DFT results

Formula; Symmetry; Theory; Computed band gap E_g [eV]
Cu2SiS2Se; Imm2, No. 44; DFT-HSE06; 1.4